[vdW-DF3-opt1] Ba2Pd3Bi3 (No. 71): DOS near EF (about ±0.4 eV) = 0.394 states/eV per atom
[rMS-RPBEl] Hf6SnBi2 (No. 189), P-62m order with 42% unlike pairs: DOS near EF (about ±0.4 eV) = 0.654 states/eV per atom
[DFT-r2SCAN] Pd4S (P-421c): DOS near EF (about ±0.4 eV) = 0.581 states/eV per atom
[r2SCAN+D3(BJ)] P4Te3 (No. 166): DOS near EF (about ±0.4 eV) = 0.221 states/eV per atom
[rev-vdW-DF2] HfZrSnSe6 (No. 146): DOS near EF (about ±0.4 eV) = 0.268 states/eV per atom
[DFT (LDA)] CoPt2 (No. 71), spins parallel: DOS near EF (about ±0.4 eV) = 1.264 states/eV per atom, spin polarisation of the electronic states near the Fermi level = -28.97 %, maximum local spin moment = 1.855 Bohr magnetons
[vdW-DF] ZrTeSe (No. 164): DOS near EF (about ±0.4 eV) = 0.277 states/eV per atom
[WC] YTiAu6 (P1), P1 order with 67% unlike pairs: DOS near EF (about ±0.4 eV) = 0.526 states/eV per atom
[DFT-r2SCAN] Ba2LuWO6 (No. 123), P4/mmm order with 67% unlike pairs: DOS near EF (about ±0.4 eV) = 0.290 states/eV per atom, total-energy difference E − E(ordered Fm-3m) = 47.40 meV per atom
[DFT-r2SCAN] NbWAl10 (No. 149): DOS near EF (about ±0.4 eV) = 0.355 states/eV per atom, Hill shear modulus = 96.25 GPa, VRH-averaged elastic modulus E = 231.1 GPa, elastic constant C11 = 244.1 GPa, elastic constant C12 = 68.75 GPa, elastic constant C13 = 63.79 GPa
[LAK] TiAl2 (No. 141), +1.5% biaxial strain in the (001) plane, other dimensions held: DOS near EF (about ±0.4 eV) = 0.410 states/eV per atom
[DFT-HSE06] Sc3CrHf3N8 (No. 166): DOS near EF (about ±0.4 eV) = 0.087 states/eV per atom, spin polarisation of the electronic states near the Fermi level = 81.81 %, maximum local spin moment = 2.734 Bohr magnetons